First-principles data

1. ScMnC2 (P63/mmc): r2SCAN magnetic moment 0.00 μB/atom
2. Ca3Ru (Cmmm): r2SCAN volume 36.5 Å³/atom